DFT results

Compound  Symmetry  Method  Ca-3d N(E_F) per eV per Ca atom  Ni-3d N(E_F) per eV per Ni atom  As-4s N(E_F) per eV per As atom  As-4p N(E_F) per eV per As atom
calcium nickel arsenide CaNi6As4  P-6m2, #187  r²SCAN  0.21  0.59  0.048  0.34